Calculated properties

compound  space group  system  functional  remark  result
Sb_6 cluster on the clean GaN(10-10) surface  -  minimum-energy piled-up or vertical arrangement  r2SCAN+rVV10  -  shortest Sb-Sb distance within the cluster 2.80 Å; shortest distance to a surface N atom 2.11 Å; net Bader charge on the cluster 1.36 e; net Hirshfeld spin moment on the cluster 0.0 μB; adhesion energy against the free cluster frozen in this shape (positive if bound) 11.27 eV
the gas-phase dissociative ionization e⁻ + nPr → C3H6 + H⁺ + 2 e⁻  -  parent molecule: propyl radical  r2SCAN-D4//ωB97X-D3(BJ)  not checked against measurements  thermochemical threshold energy at 0 K 15.19 eV
a-InGaZnO (In:Ga:Zn = 3:1:2)  -  Ga atom (bonded to 4 O; 3.80 Å from the defect) at an O vacancy holding two H (charge 0; as two H on metals; the missing O was bonded to 1 In, 1 Ga and 2 Zn; nearest metals Zn at 1.9 Å, Ga at 1.9 Å, Zn at 2.2 Å, In at 2.8 Å and Ga at 3.4 Å)  r²SCAN  such values missed their lab check; a learned potential made the glass  quadrupole coupling C_Q of ⁷¹Ga 11.1 MHz; field-gradient asymmetry η 0.56
clean Ru(0001) vs. amorphous SiO2 with 4.1 OH/nm²  -  initial uptake of tricarbonyl(trimethylenemethane)ruthenium after the inhibitor (dimethylamino)trimethylsilane (100 Pa; a layer with a one-molecule gap in each cell wherever it stays), precursor partial pressure 10 Pa  transition-state theory on rev-vdW-DF2//r2SCAN+rVV10 (no better than guessing on published processes)  this method missed its lab check on sticking probabilities; first steps on ideal surfaces, not a film's selectivity; one patch of a glass that a learned potential made; the limits are for a further step that takes 1 s or no time; the reference surface relaxed to a lower form; the slab has a lower form; this approach missed its lab check on selectivity; uptake on Ru(0001) may be too high; uptake on SiO2 is rough  lower limit of log10 of the uptake rate on Ru(0001) over that on SiO2 (250 °C) 16.8; upper limit of log10 of the uptake rate on Ru(0001) over that on SiO2 (250 °C) 19.3
polar Pca2₁ Hf0.5Zr0.5O2 with cation-site Ta and anion-site N fractions of 3.12% and 1.56% respectively  -  mechanically free, single Zr16Hf15TaO63N SQS, monodomain, long axis as 1, polarization as 3, sign of P taken from the fluorite reference  LDA  not checked against measurements  elastic constant C44 91 GPa; elastic constant C55 98 GPa; elastic constant C66 137 GPa
O guest atom in an interstitial hole of the asymmetric 70° (10 -6 -4 1)/(8 -6 -2 -9) grain boundary of A3 (hcp) Ru  -  site 26 of 137, sorted from most to least stable with an ML potential, 0.99 solute atoms nm⁻²  PBEsol + Landauer transport  the same calculation in r2SCAN missed its lab check on pure metals' clean boundaries  specific resistance added to the clean boundary's 0.107 fΩ m²; specific resistance 0.870 fΩ m²; mean electron reflection probability (incident from the (10 -6 -4 1) grain) 55.0 %; mean electron reflection probability (incident from the (8 -6 -2 -9) grain) 60.5 %; Landauer conductance per area 0.6639 ×10¹⁵ S/m²
amorphous In-Ga-Zn oxide (In:Ga:Zn = 5:1:6)  -  H atom (neighbours In at 1.85 Å (which has 4 O), In at 2.00 Å (4 O), In at 2.39 Å (5 O); nearest O at 2.55 and 2.58 Å) at an O vacancy holding one H (charge -1; as H on metal; the missing O was bonded to 4 In; nearest metals In at 1.7 Å, In at 2.2 Å, In at 2.3 Å, In at 2.6 Å and In at 3.7 Å)  HSE06 on r2SCAN geometries  such values missed their lab check, which had only other elements; a learned potential made the glass; it may ionize in a larger cell; metals trap two of the electrons, and in HSE06 such forms are almost never as stable as charge +1  quadrupole coupling C_Q of ²H 0.055 MHz; field-gradient asymmetry η 0.23
amorphous Al2O3 with 7.2 OH per nm²  -  reaction O-H* + Si(nBu)(OH)3 → O-Si(nBu)(OH)2* + H2O (Si(nBu)(OH)3 = butyltrihydroxysilane), 1.11 nm² cell, gas at 10 Pa  transition-state theory on r2SCAN+rVV10  this method missed its lab check on sticking probabilities; a lower path may exist; one patch of a glass that a learned potential made; the saddle covers only part of the step; the slab has a lower form; with estimated vibrations  log10 of the prefactor of the reaction from the adsorbed state in s⁻¹ (250 °C) 12.3; log10 of the rate constant of the reaction from the adsorbed state in s⁻¹ (250 °C) 1.6
clean Si(001)-(2×1) surface  -  reaction SiH2Cl2(g) → SiH2Cl* + Cl* (dissociative adsorption; the two halves go to the two atoms of one dimer) at whichever two nearby dimer atoms give the lowest path (bare Si and bare Si), surface supercell of 2.36 nm²  r2SCAN+rVV10  not checked against measurements  adsorption energy before reaction (negative if bound) -0.46 eV; reaction energy (from the separated reactants to the product) -2.32 eV; reaction energy (from the separated reactants to the product, at the best site found) -2.38 eV
the gas-phase dissociative electron attachment e⁻ + i-C4H10 → iBu + H⁻  -  parent molecule: isobutane  CCSD(T)//ωB97X-D3(BJ)  not checked against measurements  thermochemical threshold energy at 0 K 3.60 eV
NiCl2 (bulk)  R-3m  etch reaction NiCl2(s) + 2 CH3OH(g) → Ni(OCH3)2(g) + 2 HCl(g)  RPBE//r2SCAN+rVV10  only r2SCAN+rVV10 has a lab check's verdict  overall reaction energy per atom removed 2.16 eV
the product complex of the gas-phase protolysis CoCp2 + HCl → CoCpCl + CpH  -  doublet  r2SCAN-D4//ωB97X-D3(BJ)  not checked against measurements  enthalpy at 298 K relative to the separated reactants -38.5 kJ/mol
c-BN  -  carbon atom occupying a boron lattice site (CB), 1E20 defects/cm3 of charge -1, C relaxes away from the ideal site, phonon scattering by carriers not included  PBEsol (partly with r2SCAN force constants) + T-matrix and Boltzmann transport  the same calculation in r2SCAN missed its lab check on dopants that give free carriers; the defect's scattering is probably a little low  mean phonon-defect scattering rate (3 THz) 0.16 ns⁻¹; mean phonon-defect scattering rate (4 THz) 0.57 ns⁻¹; mean phonon-defect scattering rate (6 THz) 4.2 ns⁻¹; mean phonon-defect scattering rate (8 THz) 33 ns⁻¹; mean phonon-defect scattering rate (12 THz) 69 ns⁻¹; mean phonon-defect scattering rate (16 THz) 98 ns⁻¹
the reaction HI* → H* + I* on Mo(110) precovered with 10.7 O per nm²  -  1.12 nm² cell  harmonic transition-state theory on r2SCAN+rVV10//rev-vdW-DF2  the same calculation in rev-vdW-DF2 missed its lab check on clean surfaces' barriers; the layer has a lower arrangement that the search missed; any barrier to entering the layer is left out; the saddle is mainly another motion than the bond's breaking  log10 of the reaction probability per collision from the gas (300 °C, if the layer doesn't block it) 0.0
Cl-substituted, initially bare wurtzite ZnO(10-10) (4.5 O nm⁻² removed, 2 Cl added per O removed)  -  cell area 1.34 nm²  HSE06//r2SCAN+rVV10  a rebuilt layer, which a real surface needn't reach  highest occupied level of the slab (relative to vacuum) -7.35 eV; lowest unoccupied level of the slab (relative to vacuum) -4.84 eV
iron–tin neutral-atom pair in isolation  -  lowest-energy electronic solution found, classical scattering integral over the repulsive part of the pair potential, energy as E_CM  scalar-relativistic MP2  not checked against measurements; less sure, as one determinant describes the pair poorly; far from CCSD(T), as second order isn't enough  momentum-transfer cross section (at 100 eV) 4.39 Å²; momentum-transfer cross section (at 300 eV) 2.76 Å²
a-InZnO (In:Zn = 1:3)  -  O atom (bonded to 2 In and 2 Zn; 3.17 Å from the defect) at an O vacancy holding one H (charge -1; as H on metal; the missing O was bonded to 1 In and 3 Zn; nearest metals Zn at 1.5 Å, Zn at 2.0 Å, Zn at 2.1 Å, In at 2.1 Å and In at 3.5 Å)  r²SCAN  not checked against measurements; a learned potential made the glass; it may ionize in a larger cell; metals trap two of the electrons, and in HSE06 such forms are almost never as stable as charge +1; without the cell's charged background, about 0.2 eV higher per unit of positive charge; with the core hole its sign may differ  initial-state O 1s binding-energy shift (relative to its element's mean in the defect-free film) 0.13 eV; initial-state O 1s binding-energy shift (relative to the same atom without the defect) 0.15 eV
aqueous conversion of [Cu(C5H7O2)(OH)(H2O)2] (square pyramidal, doublet, ligand bound by 2 carbonyl O) to [Cu(C5H7O2)(OH)(H2O)] (square planar, doublet, ligand bound by 2 carbonyl O)  -  balanced by liquid water; ligand, in any protonation state: acetylacetonate  r2SCAN-D4/SMD//B3LYP-D4 with no outer waters  not checked against measurements  standard Gibbs energy change at 25 °C -4.2 kJ/mol
N substituting for O in a stack of amorphous Al2O3 sandwiched between TiN(001) electrodes  -  2.1 Å from the outermost electrode layer at interface 1, site with 3 Al + 1 Ti nearest neighbours, areal density 8.6×10¹³ cm⁻²  GGA-PBEsol  one site in one model; includes a wider rearrangement of the stack; only its sign was checked against measurements  shift of the electron barrier (positive if the effective work function rises) 0.17 eV
intermediate of the gas-phase ligand exchange RhCp(CO)2 + AlCl3 → RhCl(CO)2 + AlCpCl2  -  singlet state, after bond formation but before bond cleavage  PBE0-D3(BJ)//ωB97X-D3(BJ)  not checked against measurements  enthalpy at 298 K relative to the separated reactants -33.2 kJ/mol
hydroxylated (0001) surface of α-quartz SiO2 (geminal silanols, 9.7 OH/nm²)  -  ordered monolayer of the silanetriol C6H8O3Si (O-H* + R-Si(OH)3 → O-Si(OH)2R* + H2O, R = phenyl), grafting density 4.87 molecules/nm², 2 per simulation cell  optB88-vdW on rev-vdW-DF2 geometries  not checked against measurements; the silanes aren't cross-linked; includes a rearrangement of the surface  reaction energy per molecule (from the uncoated surface and the gas, negative if favourable) -1.01 eV
RhF(CO)3 → RhF(CO)2 + CO (gas phase)  -  -  ωB97M-V//ωB97X-D3(BJ)  not checked against measurements  bond dissociation energy at 0 K 1.19 eV
Ti_Al defect 2.5 Å beneath the Al/Sc-terminated (111) surface of Al3Sc  -  -  rev-vdW-DF2  this method missed its lab check on pure metals  substitution energy (Ti taken from solid Ti, Al returned to solid Al) 0.78 eV; segregation energy (from the like site 4.9 Å deep, negative if this site is favored) -0.08 eV
Rh(acac)3 adsorbed on Rh(111) precovered with 1.3 acac per nm²  -  1.57 nm² cell, acac: acetylacetonate  rev-vdW-DF2  -  shortest bond from adsorbate C to surface Rh 2.15 Å; shortest bond from adsorbate O to surface Rh 2.05 Å; longest C-C bond length within the adsorbate 1.52 Å; longest Rh-O bond length within the adsorbate 2.09 Å; longest C-O bond length within the adsorbate 1.42 Å